Simulation summary

According to r2SCAN, HfTiSi (space group P-62m, No. 189) has an electrical resistivity of a square nanowire 8 nm wide at room temperature (r2SCAN) of 21.4 μΩ·cm.
According to HSE06, Cs4BeBiAs (space group P21/m, No. 11) has a calculated VBM–CBM gap of 1.38 eV.
According to r2SCAN, from the optical spectrum, RbBa3O2 (space group P21/m, No. 11) has a ħω_p (Drude) of 1.55 eV.
At the AMSET without the carriers' screening of phonons (r2SCAN's bands fitted to HSE06's, with spin-orbit coupling) level, Cd2Si2AsP3 (space group C2) shows an AMSET-calculated mobility at 900 K for a hole concentration of 10¹⁹ cm⁻³ of 16 cm²/Vs.
At the HSE06 level, TiRuSi2Se6 (space group R3, No. 146) shows a calculated min. direct gap of 1.55 eV.
At the r2SCAN level, Be2PN3 (space group Cmc21, No. 36) (temperature: 300) shows a κ_L along c at room temperature (r2SCAN-BTE) of 134.44 W/m·K.
According to HSE06, YGeAsO6 (space group P312, No. 149) has a calculated min. direct gap of 6.26 eV.
At the r2SCAN level, Na4LiAgAl2F12 (space group R3, No. 146) shows a bulk modulus of 56 GPa.